DFT results

bare Ru(0001) surface relative to amorphous SiO2 with 4.1 OH nm⁻², initial uptake of AlCl3 with no inhibitor, at 10 Pa precursor | transition-state theory on optB88-vdW//r2SCAN+rVV10 (no better than guessing on published processes) (remark: r2SCAN+rVV10 missed its lab check on sticking probabilities; first steps on ideal surfaces, not a film's selectivity; one patch of a glass that a learned potential made; the reference surface relaxed to a lower form; the slab has a lower form; this approach missed its lab check on selectivity; uptake on Ru(0001) may be too high; uptake on SiO2 may be too high) | log10 of the uptake rate on Ru(0001) over that on SiO2 (150 °C): 0.0 | log10 of the uptake rate on Ru(0001) over that on SiO2 (250 °C): 0.0 | log10 of the uptake rate on Ru(0001) over that on SiO2 (350 °C): 0.0